{"compound": "wurtzite GaN co-doped with Mg (12.5% of cation sites) and W (4.17% of cation sites)", "system": "fully relaxed, single Ga₄₀Mg₆W₂N₄₈ SQS, single domain", "method": "LDA", "remark": "not checked against measurements", "33 component of the piezoelectric stress tensor e [C/m²]": 1.03, "31 component of the piezoelectric stress tensor e [C/m²]": -0.46, "15 component of the piezoelectric stress tensor e [C/m²]": -0.28, "thin-film piezoelectric stress constant e31,f (clamped) [C/m²]": -0.78}
{"compound": "Pca2₁ HfO₂ with 6.25% Ba on cation sites, compensated by vacancies on 3.12% of O sites", "system": "(111)-oriented film, ε = +2% (biaxial), one Hf₃₀Ba₂O₆₂ special quasirandom structure, monodomain, x1 along the long cell axis, x3 along P referenced to fluorite", "method": "r²SCAN", "remark": "not checked against measurements; the polar phase is strongly distorted; functionals disagree widely", "33 component of the piezoelectric stress tensor e [C/m²]": -2.66}
{"compound": "wurtzite GaN with Nd on 33.3% of the cation sites", "system": "stress-free, one quasi-random Ga32Nd16N48 cell, single domain", "method": "HSE06", "remark": "not checked against measurements", "33 component of the piezoelectric stress tensor e [C/m²]": 1.28, "31 component of the piezoelectric stress tensor e [C/m²]": -0.75, "15 component of the piezoelectric stress tensor e [C/m²]": -0.43, "thin-film piezoelectric stress constant e31,f (clamped) [C/m²]": -1.37}
{"compound": "column-ordered wurtzite AlN with dopants occupying complete c-axis columns (Mg on 25% and Hf on 25% of all cation sites)", "system": "no external stress, supercell composition Al₂₄Mg₁₂Hf₁₂N₄₈, one polar domain", "method": "LDA", "remark": "not checked against measurements", "33 component of the piezoelectric stress tensor e [C/m²]": 3.25, "31 component of the piezoelectric stress tensor e [C/m²]": -0.92, "15 component of the piezoelectric stress tensor e [C/m²]": -0.21, "thin-film piezoelectric stress constant e31,f (clamped) [C/m²]": -3.20}
{"compound": "Al-doped wurtzite ZnO with Al on 4.17% of cation sites and charge-compensating vacancies on 2.08% of cation sites", "system": "fully relaxed, single Zn₄₅Al₂O₄₈ SQS, single domain", "method": "r²SCAN+rVV10", "remark": "not checked against measurements", "33 component of the piezoelectric stress tensor e [C/m²]": 1.36, "31 component of the piezoelectric stress tensor e [C/m²]": -0.62, "15 component of the piezoelectric stress tensor e [C/m²]": -0.52, "thin-film piezoelectric stress constant e31,f (clamped) [C/m²]": -1.33}
{"compound": "polar Pca2₁ HfO₂ with cation-site fractions of 6.25% Al and 3.12% W", "system": "fully relaxed (zero stress), one Hf₂₉Al₂WO₆₄ SQS realization, single ferroelectric domain, Voigt axes 1 ∥ long lattice vector and 3 ∥ P counted from fluorite", "method": "PBEsol", "remark": "not checked against measurements", "33 component of the piezoelectric stress tensor e [C/m²]": -1.63, "31 component of the piezoelectric stress tensor e [C/m²]": -2.44, "32 component of the piezoelectric stress tensor e [C/m²]": -1.71, "15 component of the piezoelectric stress tensor e [C/m²]": -0.42, "24 component of the piezoelectric stress tensor e [C/m²]": 0.71}
{"compound": "wurtzite Al₀.₆₇Sc₀.₃₃N co-doped with Ca (8.33% of cation sites) and Ti (8.33% of cation sites)", "system": "fully relaxed, single Al₂₄Sc₁₆Ti₄Ca₄N₄₈ SQS, single domain", "method": "r²SCAN", "remark": "not checked against measurements; functionals disagree widely", "33 component of the piezoelectric stress tensor e [C/m²]": 2.76}
{"compound": "Y,Si-codoped polar orthorhombic (Pca2_1) ZrO₂ with Y on 12.5% and Si on 6.25% of the cation sites and compensating vacancies on 3.12% of the O sites", "system": "fully relaxed (zero stress), one Zr₂₆Y₄Si₂O₆₂ SQS realization, single ferroelectric domain, Voigt axes 1 ∥ long lattice vector and 3 ∥ P counted from fluorite", "method": "r²SCAN+rVV10", "remark": "not checked against measurements", "33 component of the piezoelectric stress tensor e [C/m²]": -0.66, "31 component of the piezoelectric stress tensor e [C/m²]": 0.57, "32 component of the piezoelectric stress tensor e [C/m²]": -0.82, "15 component of the piezoelectric stress tensor e [C/m²]": 0.17, "24 component of the piezoelectric stress tensor e [C/m²]": 0.87}
{"compound": "wurtzite Zn0.67Mg0.33O with Na on 8.33% of the cation sites and compensating vacancies on 4.17% of the O sites", "system": "stress-free, one quasi-random Zn28Mg16Na4O46 cell, single domain", "method": "r²SCAN+rVV10", "remark": "not checked against measurements", "33 component of the piezoelectric stress tensor e [C/m²]": 1.50, "31 component of the piezoelectric stress tensor e [C/m²]": -0.45, "15 component of the piezoelectric stress tensor e [C/m²]": -0.49, "thin-film piezoelectric stress constant e31,f (clamped) [C/m²]": -1.31}
{"compound": "Pca2₁ HfO₂ with 6.25% Nd on cation sites, compensated by vacancies on 1.56% of O sites", "system": "(001)-oriented film, ε = 0% (biaxial), one Hf₃₀Nd₂O₆₃ special quasirandom structure, monodomain, x1 along the long cell axis, x3 along P referenced to fluorite", "method": "r²SCAN", "remark": "not checked against measurements", "33 component of the piezoelectric stress tensor e [C/m²]": -1.36, "31 component of the piezoelectric stress tensor e [C/m²]": -1.81, "32 component of the piezoelectric stress tensor e [C/m²]": -1.50, "15 component of the piezoelectric stress tensor e [C/m²]": -0.33, "24 component of the piezoelectric stress tensor e [C/m²]": 0.57}
{"compound": "polar orthorhombic Hf₀.₅Zr₀.₅O₂ (Pca2₁) with C on 1.56% of anion sites, charge-compensated by vacancies on 1.56% of O sites", "system": "fully relaxed (zero stress), one Hf₁₆Zr₁₆CO₆₂ SQS realization, single ferroelectric domain, Voigt axes 1 ∥ long lattice vector and 3 ∥ P counted from fluorite", "method": "PBEsol", "remark": "not checked against measurements", "33 component of the piezoelectric stress tensor e [C/m²]": -1.06, "31 component of the piezoelectric stress tensor e [C/m²]": -1.25, "32 component of the piezoelectric stress tensor e [C/m²]": -1.30, "15 component of the piezoelectric stress tensor e [C/m²]": -0.15, "24 component of the piezoelectric stress tensor e [C/m²]": 0.86}
{"compound": "polar Pca2₁ Hf₀.₅Zr₀.₅O₂ with cation-site fractions of 3.12% Si and 3.12% Ce", "system": "fully relaxed (zero stress), one Hf₁₅Zr₁₅SiCeO₆₄ SQS realization, single ferroelectric domain, Voigt axes 1 ∥ long lattice vector and 3 ∥ P counted from fluorite", "method": "r²SCAN+rVV10", "remark": "not checked against measurements", "33 component of the piezoelectric stress tensor e [C/m²]": -1.37, "31 component of the piezoelectric stress tensor e [C/m²]": -1.48, "32 component of the piezoelectric stress tensor e [C/m²]": -1.61, "15 component of the piezoelectric stress tensor e [C/m²]": -0.15, "24 component of the piezoelectric stress tensor e [C/m²]": 0.74}